* LiMg2Ir intermetallic (space group Fm-3m): r2SCAN computed band gap 0.00 eV
* Sc5SbTe4 (space group Immm): r²SCAN+rVV10 states at the Fermi level 0.66 per eV per atom
* FeSe3O9 (space group Cc): r²SCAN+U mean Bader basin volume (Fe) 9.5 Å³, mean Bader basin volume (Se) 11.4 Å³, mean Bader basin volume (O) 16.5 Å³
* YVF7 (space group P21/c): r²SCAN+U mean Bader basin volume (Y) 11.8 Å³, mean Bader basin volume (V) 6.4 Å³, mean Bader basin volume (F) 14.4 Å³
* calcium gallium iodide (CaGa2I6) (space group R3): r²SCAN+rVV10 shifted to the HSE06 gap onset of direct absorption at 1 per μm 3.44 eV, computed onset above band gap 0.12 eV, onset of direct absorption at 10 per μm 3.46 eV, direct absorption at 589 nm 0.00 per μm, efficiency of an ideal solar cell 0.5 μm thick by direct absorption 1.5 %
* SrGa2I6 (space group R3): r²SCAN+rVV10 formation energy -1.00 eV/atom
* Hf5Fe4In intermetallic (space group P4/mmm): r2SCAN elastic constant (C11) 237 GPa, elastic constant (C12) 55.1 GPa, elastic constant (C13) 103 GPa, elastic constant (C33) 186 GPa, elastic constant (C44) 58.8 GPa, elastic constant (C66) 58.6 GPa
* ScHf2AlC (space group P4/mmm): r2SCAN interband ε2 (0.5 eV) 0.58, interband ε2 (0.75 eV) 2.2, interband ε2 (1 eV) 4.5, interband ε2 (1.25 eV) 7.4, interband ε2 (1.5 eV) 9.0, interband ε2 (2 eV) 17